Computed values

crystal & system & functional & remark & stable charge with the Fermi level at the VBM of Si0.5Ge0.5 [e] & stable charge with the Fermi level at the CBM of Si0.5Ge0.5 [e] \\
\hline
N on Ge's site with added H near the interface of pseudomorphic Si0.5Ge0.5 on Si(001) & 3.1 Å into the Si0.5Ge0.5 from interface 1 & TASK & one site in one model; shallow levels aren't counted; the passivant doesn't stay bonded at the defect & 0.00 & -1 \\